At the HSE06 hybrid DFT level, a neutral N self-interstitial in Ca$_2$HfTaN$_4$ (P2/m) (calculated in a cell of 32 atoms) shows a density of states within about 0.4 eV of the Fermi level of 0.169 states/eV per atom.
At the r2SCAN meta-GGA level, A15 Mo3Ge (Pm-3n) shows a density of states within about 0.4 eV of the Fermi level of 0.486 states/eV per atom.
At the DFT (PBEsol) level, Sr$_{12}$AgPt$_3$ (R-3) shows a density of states within about 0.4 eV of the Fermi level of 0.712 states/eV per atom and an energy of mixing from Sr3Pt and Sr3Ag in the R-3c structure of -5.052 meV/atom.
According to r2SCAN+rVV10, IrB (Cmcm) has a density of states within about 0.4 eV of the Fermi level of 0.123 states/eV per atom.
According to DFT (PBEsol), a neutral Mg vacancy defect (13-fold site) in Mg$_6$In$_2$Ga (P-62m) (calculated in a cell of 27 atoms) has a density of states within about 0.4 eV of the Fermi level of 0.345 states/eV per atom.
At the DFT (PBEsol) level, a neutral Se vacancy defect (site 3 of 4) in RbTi$_5$Se$_8$ (C2/m) (calculated in a cell of 28 atoms) (remark: doubtful: it relaxed to a cell whose proportions differ from the given one's by over 8%) shows a density of states within about 0.4 eV of the Fermi level of 0.777 states/eV per atom.
At the r2SCAN meta-GGA level, Zn substituting for Al in TiMo6Al (Pm-3) (1 in 4) shows a density of states within about 0.4 eV of the Fermi level of 0.625 states/eV per atom.
According to r2SCAN+rVV10, Ba$_2$Mn$_2$CoNiP$_4$ (C222) has a density of states within about 0.4 eV of the Fermi level of 0.479 states/eV per atom.
At the HSE06 hybrid DFT level, NbW$_6$Mo (Cmmm) shows a density of states within about 0.4 eV of the Fermi level of 0.318 states/eV per atom.
At the HSE12s level, neutral antisite Ga on the As sublattice in Ba$_2$GaAsP (Pmmn) (calculated in a cell of 30 atoms) shows a density of states within about 0.4 eV of the Fermi level of 0.312 states/eV per atom.
According to optB88-vdW, Fe substituting for Ni (site 3 of 5) in TaMn$_3$Ni$_{12}$ (P4/mmm) (Fe doping level: 8.33%) has a density of states within about 0.4 eV of the Fermi level of 0.967 states/eV per atom, a spin polarisation near the Fermi level of 15.50 %, a net spin moment of the cell of 14.51 μB and a largest spin moment on one atom of 3.256 μB.
At the r2SCAN+rVV10 level, Au substituting for Co in TiVMoCo (P4mm) (site fraction 1/8) shows a density of states within about 0.4 eV of the Fermi level of 0.897 states/eV per atom.
At the DFT (PBEsol) level, S substituting for P (site 1 of 2) in LiUFe$_4$P$_4$ (Cmmm) (S doping level: 25%) shows a density of states within about 0.4 eV of the Fermi level of 0.945 states/eV per atom.
According to DFT (PBEsol), a neutral Hf vacancy defect (6-fold site) in Hf$_{10}$PtSb$_5$ (C2) (calculated in a cell of 32 atoms) has a density of states within about 0.4 eV of the Fermi level of 0.732 states/eV per atom.
At the DFT (PBEsol) level, Al substituting for Ni in HfNbNiGe2 (C2/m) (1 in 6) shows a density of states within about 0.4 eV of the Fermi level of 0.438 states/eV per atom.
At the r2SCAN+SOC level, Ta$_5$Au (Cmmm) shows a density of states within about 0.4 eV of the Fermi level of 0.878 states/eV per atom.
According to HSE06 hybrid DFT, WMo2Ge3Si3 (Cm) has a density of states within about 0.4 eV of the Fermi level of 0.082 states/eV per atom.
According to r2SCAN+rVV10, Ge substituting for Al in ScFe2Al4 (I4/mmm) (1 in 16) has a density of states within about 0.4 eV of the Fermi level of 0.497 states/eV per atom, a spin polarisation near the Fermi level of -14.98 %, a net spin moment of the cell of 16.51 μB and a largest spin moment on one atom of 2.335 μB.
At the rev-vdW-DF2 level, Ga$_3$S$_4$ (C2/m) shows a density of states within about 0.4 eV of the Fermi level of 0.174 states/eV per atom.
According to OFR2, Si substituting for Ga in MnPdNiGa (I-4m2) (Si doping level: 20%) has a density of states within about 0.4 eV of the Fermi level of 0.475 states/eV per atom, a spin polarisation near the Fermi level of -13.28 %, a net spin moment of the cell of 21.5 μB and a largest spin moment on one atom of 3.696 μB.
At the r2SCAN meta-GGA level, Cd substituting for In in AuCu4In (F-43m) (1 in 4) shows a density of states within about 0.4 eV of the Fermi level of 0.322 states/eV per atom.
According to r2SCAN meta-GGA, Ti$_3$Mn$_2$ (P4/mmm) (remark: doubtful: the cells may be in different spin or electronic states, so their differences needn't come from the stated change) has a density of states within about 0.4 eV of the Fermi level of 1.061 states/eV per atom and a spin polarisation near the Fermi level of -47.26 %.
At the r2SCAN meta-GGA level, a neutral Pd vacancy defect (site 2 of 2) in Pd$_2$F$_5$ (P-1) (calculated in a cell of 28 atoms) shows a density of states within about 0.4 eV of the Fermi level of 0.364 states/eV per atom.
At the r2SCAN meta-GGA level, Al substituting for Pt (site 3 of 4) in Fe2Pt9Au (P4/mmm) (1 in 36) shows a density of states within about 0.4 eV of the Fermi level of 0.697 states/eV per atom, a spin polarisation near the Fermi level of -14.06 %, a net spin moment of the cell of 38.8 μB and a largest spin moment on one atom of 3.580 μB.
According to DFT (PBEsol), NbWTi4Si2C8 (Pm) has a density of states within about 0.4 eV of the Fermi level of 0.336 states/eV per atom.
At the HSE06 hybrid DFT level, a neutral Ga-on-Al antisite (next to 2 Al and 10 Ga) in Ga7Al3 (P-1) (30-atom cell) (remark: doubtful) shows a density of states within about 0.4 eV of the Fermi level of 0.306 states/eV per atom.
According to DFT-LDA, Ag substituting for Au in Mg$_4$AuZn$_3$ (R-3m) (site fraction 1/4) has a density of states within about 0.4 eV of the Fermi level of 0.300 states/eV per atom.
At the DFT-LDA level, a neutral O interstitial in Zr5Ti3N4 (Pmm2) (36-atom cell) shows a density of states within about 0.4 eV of the Fermi level of 0.538 states/eV per atom.
According to HSE06 hybrid DFT, Ni substituting for Cu in Sc4PtCu2Al (R-3m) (1 in 8) has a density of states within about 0.4 eV of the Fermi level of 0.500 states/eV per atom.
According to HSE06 hybrid DFT, Zn substituting for Co (site 1 of 6) in CoPd (P3m1) (16.7% Zn) (remark: doubtful: the run may have ended in a false, metastable or unconverged electronic or spin state) has a density of states within about 0.4 eV of the Fermi level of 0.455 states/eV per atom, a spin polarisation near the Fermi level of -38.18 %, a net spin moment of the cell of 11.55 μB and a largest spin moment on one atom of 2.314 μB.
According to rev-vdW-DF2, Mo substituting for Sc (next to 3 Si and 3 Te) in Sc$_8$Si$_3$Te$_4$Se (R-3m) (site fraction 1/16) has a density of states within about 0.4 eV of the Fermi level of 0.428 states/eV per atom.
At the DFT (PBEsol) level, a neutral Pd vacancy in Y3PdZn2 (P4/mmm) (24-atom cell) shows a density of states within about 0.4 eV of the Fermi level of 0.795 states/eV per atom.